First-principles data

compound; symmetry; functional; remark; excess enthalpy over a mechanical mixture of R3̄m As₂Te₃ and R3̄m P₂Te₃ [meV atom⁻¹]
AsPTe₃; P2/m; HSE06+D3(BJ); doubtful: the cell and its end members may not have kept one structure; 7.300